Within HSE06, Mg on Zn's site next to a vacancy of Zn in wurtzite ZnO (P63mc) (charge +1, spin 3/2, about Cs symmetry, nucleus: Zn with 4 O at 1.94 to 2.00 Å, 2.0 Å from the atom with the most spin, mean of 2 alike, the higher in isotropic coupling's size of 2 such) (remark: the isotropic part lacks core polarization) is found to have a principal component of A(⁶⁷Zn) with the smallest absolute value of -5.51 MHz, an intermediate-magnitude principal value of the ⁶⁷Zn hyperfine tensor of -5.98 MHz and a ⁶⁷Zn HFC tensor eigenvalue of greatest magnitude of -7.59 MHz.

A Cl atom (in AlCl; bonded to Al) of the adsorbed product of the step O-H* + O-AlMeCl* → (O)2AlCl* + CH4 (earlier: AlMe2Cl monomer binds at O-H and loses Me as CH4) on α-Al<sub>2</sub>O<sub>3</sub> (0001) (hydroxylated, bridging OH: 15.3 nm⁻²) (at a coverage of 0.73/nm²) was studied in HSE06 ΔSCF on r2SCAN+rVV10 geometries (remark: its lab check passed, but had no case like this; the product may have lower forms), where its Cl 2p3/2 XPS binding energy referred to the vacuum level of the surface before adsorption and calibrated to a single measured peak equals 203.20 eV.